r²SCAN run on Ti₈Si (Fmmm, #69) finished: volumetric mass density = 4.49 g/cm³, signed distance to the hull of all other phases (positive above) = 42 meV per atom, E_coh = 4.88 eV per atom, total DOS at the Fermi energy = 0.66 per eV per atom
r²SCAN run on Fe₆Pd (R-3, #148) finished: volumetric mass density = 8.45 g/cm³, signed distance to the hull of all other phases (positive above) = 21 meV per atom, E_coh = 4.60 eV per atom, total DOS at the Fermi energy = 0.54 per eV per atom